First-principles data

- (100)-oriented monoclinic Mg₂Ge₃O₈ surface [C2/m, monoclinic], 14.6 Å thick layer: DFT-r2SCAN average nearest-neighbor distance ⟨d_NN⟩ 1.886 Å, geometric slab thickness excluding atomic radii 12.74 Å, shortest nearest-neighbor distance 1.849 Å